Computed values

## clean Si(001)-(2×1) apart from the reaction site, reaction BH2* → BH* + H* (decomposition of an adsorbed fragment; the group's H moves to a surface Si atom that is three or more bonds from its site, and its B atom bonds to a surface Ge atom that is bonded to its site) at the two atoms of one dimer (Ge-BH2 and Ge-H), slab model with a 2.36 nm² lateral cell
rev-vdW-DF2//r²SCAN+rVV10 results
remark: r2SCAN+rVV10 missed its lab check on barriers; a state with two lone dangling bonds may have a lower, spin-polarized form; the surface rearranged as it relaxed
forward activation energy: 1.45 eV
reverse reaction barrier: 1.02 eV

## bare cubic TaN(100), distorted, reaction BuPO3H2 → O2P(OH)Bu* + H* (by O-H scission, on the surface's metal atoms; BuPO3H2 = butylphosphonic acid), 1.54 nm² cell
rev-vdW-DF2//r²SCAN+rVV10 results
remark: r2SCAN+rVV10 missed its lab check on barriers; a structure isn't fully relaxed; its electronic state is in doubt; the adsorbed molecule has all but reacted; the ideal slab's distortion is peculiar to this cell
activation energy E_a referenced to the adsorbed state: 0.78 eV

## F-terminated α-cristobalite SiO2(101) (4.9 F nm⁻²), etch step (*O)2SiF2 + HF(g) → (*O)SiF3 + *OH (HF breaking the Si-O back bond; once the site has reacted with 1 HF), simulation box with 1.63 nm² in-plane area
HSE06-D3(BJ)//r²SCAN+rVV10 results
remark: r2SCAN+rVV10 missed its lab check on barriers
forward barrier from the adsorbed state: 1.15 eV
ΔE‡ measured from the separated reactants: 0.99 eV
activation energy of the reverse reaction: 1.11 eV
overall barrier height (largest energy of any state relative to any preceding state): 1.15 eV

## Al0.25Ga0.75N(000-1) with adsorbed H, reaction Mg(C5H5)2(g) + H* → MgC5H5* + C5H6(g) (exchange with a surface group; the molecule's C atom bonds to the surface group's H atom, and the rest of the molecule stays on the surface) at a surface N atom, H-covered to 0.75 monolayer, 1.04 nm² periodic surface cell
ωB97M-V//r²SCAN+rVV10 results
remark: not checked against measurements; crowded by its periodic images; one random arrangement of the alloy
activation energy from an intermediate: 1.58 eV
apparent barrier referenced to separated reactants: 0.45 eV
reverse barrier relative to an intermediate state: 0.60 eV

## a-Si3N4 slab terminated by NH2 (4.3 nm⁻²) and NH (4.3 nm⁻²), reaction N-H* + Hf(OiPr)4 → N-Hf(OiPr)3* + iPrOH (Hf(OiPr)4 = tetraisopropoxohafnium) at a full inhibitor layer of acetylacetone (enol) (bound by Hacac + NH2* → C5H7O2* + NH3; 3.4 per nm²), 1.16 nm² of surface per supercell
optB88-vdW//r²SCAN+rVV10 results
remark: not checked against measurements; crowded by its periodic images; from a constrained structure, not a true saddle; its edge-sharing tetrahedra may be unusually reactive; one patch of a glass that a learned potential made; the slab has a lower form
activation energy E_a referenced to the adsorbed state: 5.63 eV

## otherwise H-covered Ge(001)-2×1, reaction SiH3CH3(g) → SiH3* + CH3* (dissociative adsorption) at the two atoms of one dimer (bare Ge and bare Ge), 2.56 nm² cell
HSE06-D3(BJ)//r²SCAN+rVV10 with a ωB97M-V cluster correction results
remark: r2SCAN+rVV10 missed its lab check on barriers
E_a (relative to the adsorbed state): 1.67 eV
apparent barrier referenced to separated reactants: 1.10 eV
reverse reaction barrier: 2.76 eV
energetic span δE, max(E_j − E_i) with state j after state i: 1.67 eV

## amorphous HfO2 with 6.7 OH per nm², reaction SiH4 → SiH3* + H*, 1.19 nm² cell
r²SCAN+rVV10 results
remark: this method missed its lab check on barriers; a higher saddle may lie on the way; one patch of a glass that a learned potential made; other bonds change too; the saddle covers only part of the step
activation energy E_a referenced to the adsorbed state: 0.81 eV
transition-state energy referenced to the reactants at infinite separation: 0.41 eV

## Si(100) 2×1 with both atoms of every dimer bearing one F, etch step (*Ge)2(*SiF)SiF → the surface without it + SiF2(g) (SiF2 leaving, with its neighbour's F; Ge in place of two of the site's Si neighbours), periodic surface cell, 1.18 nm² in area
HSE06-D3(BJ)//r²SCAN+rVV10 results
remark: r2SCAN+rVV10 missed its lab check on barriers; for the first to leave a perfect terrace; the products lie above the transition state; the saddle covers only part of the step
barrier height: 4.00 eV
highest overall barrier between any state and a later state, with the desorption step counted: 4.61 eV

## bare amorphous Al2O3, etch step HCl(g) → Cl (on 1 Al) + H (on 1 O) (HCl splitting its H-Cl bond, starting over Al and O), 1.11 nm² cell
r²SCAN+rVV10 results
remark: not checked against measurements; no saddle was found; one patch of a glass that a learned potential made; the barrier from the intact adsorbed state is unknown
activation energy E_a referenced to the path's starting point: 0.00 eV

## otherwise hydrogen-covered GaN (0001) face with a single Sc atom incorporated at the closest equivalent outermost-layer site not directly bonded to the reaction center, reaction NH2* + H* → NH3(g) (recombinative desorption) at two neighbouring top atoms (Ga-NH2 and Ga-H), H-covered to 0.75 monolayer, 1.05 nm² periodic surface cell
rev-vdW-DF2//r²SCAN+rVV10 results
remark: r2SCAN+rVV10 missed its lab check on barriers; the surface rearranged as it relaxed
forward activation energy: 2.05 eV
reverse activation energy from the adsorbed products: 0.32 eV
energetic span δE, max(E_j − E_i) with state j after state i, desorption included: 2.63 eV

## bare GaN(10-10) slab, etch step PF3(g) → F (on 1 Ga) + PF2 (on 1 Ga and 1 N) (PF3 breaking its P-F bond), simulation box with 0.99 nm² in-plane area
r²SCAN+rVV10 results
remark: not checked against measurements; the path starts from an adduct; the saddle covers only a later part of the step
forward barrier from the adsorbed state: 0.02 eV
ΔE‡ measured from the separated reactants: -0.77 eV
overall barrier height (largest energy of any state relative to any preceding state): 0.02 eV

## Mo(110) + 3.6 F nm⁻² (terrace), etch step *MoOF2 + *F → MoOF3(g) (the Mo is an adatom, and takes F from the terrace), periodic surface cell, 1.12 nm² in area
RPBE//r²SCAN+rVV10 results
remark: not checked against measurements
barrier height: 0.38 eV

## a-Na2Si2O5, reaction Si-O + H2O → Si-OH + H-O of one molecule with one Si-O bond, local geometry of one site picked for a low-energy final state: 1.67 Å bond from the attacked Si (4 O ligands) to the leaving O (bound to 2 Si and 1 Na, angles to the bond 92° and 150°)
PBE0-D3(BJ) on r²SCAN+rVV10 geometries results
remark: barely checked against measurements; a learned potential made the glass; other bonds change too; probably about 0.2 eV too low, to judge by coupled cluster on molecules; the search is unsure in glasses with a metal; includes the molecule's move from another atom, where it may react more easily
barrier to reaction from the molecule's energetically most favourable state beside the bond: 0.78 eV

## bare Co(0001), etch step CHF3(g) → CHF2 (on 2 Co) + F (on 3 Co) (CHF3 breaking its C-F bond), 0.84 nm² cell
r²SCAN+rVV10 results
remark: not checked against measurements
activation energy E_a, referenced to the adsorbed state: 1.35 eV
energy of the TS referenced to the separated reactants: 1.11 eV
E_a,rev: 1.85 eV
highest overall barrier between any state and a later state on the energy profile: 1.35 eV

## bare TiN(100) slab, reaction Mo(PhEt)2 → C16H19Mo* + H* (by C-H scission, on the surface's metal atoms; Mo(PhEt)2 = bis(ethylbenzene)molybdenum) at a full inhibitor layer of pyridine (bound by pyridine → C5H4N* + ½ H2; 4.5 per nm²), less one molecule per cell,, 1.78 nm² of surface per supercell
optB88-vdW//r²SCAN+rVV10 results
remark: not checked against measurements; an unconfirmed saddle
activation energy E_a referenced to the adsorbed state: 2.18 eV

## amorphous hydrogenated silicon carbonitride (a-SiCN:H) containing 39 at.% hydrogen (Si36N22C28H54 model), reaction Si-C + H2O → Si-OH + H-C of one molecule with one Si-C bond, for the bond with the lowest-energy transition state found
PBE0-D3(BJ) on r²SCAN+rVV10 geometries results
remark: barely checked against measurements; the glass is a bond-switching model; probably about 0.2 eV too low, to judge by coupled cluster on molecules
barrier to reaction from the molecule's energetically most favourable state beside the bond: 0.98 eV